With optB88-vdW, we obtain for Mn4TlAl (Cmmm, No. 65) a density of states within about 0.2 eV of the Fermi energy of 0.994 states/eV per atom. With HISS, we obtain for BaMg (P4/mmm) a density of states within about 0.2 eV of the Fermi energy of 0.767 states/eV per atom and a mean carrier speed at the Fermi energy of 5.316 10⁵ m/s. Calculations on YPb2 (Cmcm) (+0.75% biaxial strain in the (100) plane) with HSE06 yield a density of states within about 0.2 eV of the Fermi energy of 0.453 states/eV per atom. With HISS, we obtain for Ba2Cu (I4/mmm, No. 139) a density of states within about 0.2 eV of the Fermi energy of 0.870 states/eV per atom and a mean carrier speed at the Fermi energy of 4.317 10⁵ m/s. Calculations on SrSn2Ge2 (P-3m1, No. 164) with LDA yield a density of states within about 0.2 eV of the Fermi energy of 0.262 states/eV per atom. With HSE06, we obtain for Cr2Zn (I4/mmm, No. 139) (remark: not the ground state; doubtful) a density of states within about 0.2 eV of the Fermi energy of 0.391 states/eV per atom and a mean carrier speed at the Fermi energy of 3.579 10⁵ m/s. Calculations on In2SnGeS4 (P2/m, No. 10) with WC yield a density of states within about 0.2 eV of the Fermi energy of 0.412 states/eV per atom. Calculations on Nb3Ru (P4/mmm, No. 123) with HSE03 yield a density of states within about 0.2 eV of the Fermi energy of 0.476 states/eV per atom and a mean carrier speed at the Fermi energy of 5.567 10⁵ m/s. Calculations on Mg2YNi2 (I4/mmm, No. 139) with GGA-PBEsol yield a density of states within about 0.2 eV of the Fermi energy of 0.639 states/eV per atom, an arithmetic mean of the Voigt and Reuss shear moduli of 22.65 GPa, a Hill-averaged Young's modulus of 61.94 GPa, an elastic tensor component C11 of 101.3 GPa, an elastic tensor component C12 of 67.11 GPa and an elastic tensor component C13 of 59.19 GPa. With HSE06, we obtain for La2Zn2Al4SiGe (Amm2) a density of states within about 0.2 eV of the Fermi energy of 0.441 states/eV per atom. With GGA-PBEsol, we obtain for Nb6RhNi (Pm-3, No. 200) a density of states within about 0.2 eV of the Fermi energy of 0.848 states/eV per atom, an arithmetic mean of the Voigt and Reuss shear moduli of 86.62 GPa, a Hill-averaged Young's modulus of 228.3 GPa, an elastic tensor component C11 of 386.5 GPa, an elastic tensor component C12 of 119.8 GPa and an elastic tensor component C44 of 64.44 GPa. Calculations on AuCd-type MoPt (+1% uniaxial deformation along [001], cell otherwise fixed) with LDA (VWN) yield a density of states within about 0.2 eV of the Fermi energy of 0.747 states/eV per atom and a mean carrier speed at the Fermi energy of 3.678 10⁵ m/s. Calculations on LaYCu2Al6 (Amm2, No. 38) with r²SCAN yield a density of states within about 0.2 eV of the Fermi energy of 0.250 states/eV per atom. Calculations on RuPt2AgAl2 (P-4m2) with optB86b-vdW yield a density of states within about 0.2 eV of the Fermi energy of 0.712 states/eV per atom. Calculations on CoPtSi2 (Pmc2_1, No. 26) with r²SCAN+rVV10 yield a density of states within about 0.2 eV of the Fermi energy of 0.189 states/eV per atom. With r²SCAN+SOC, we obtain for BaZnAl3 (I4mm, No. 107) a density of states within about 0.2 eV of the Fermi energy of 0.328 states/eV per atom.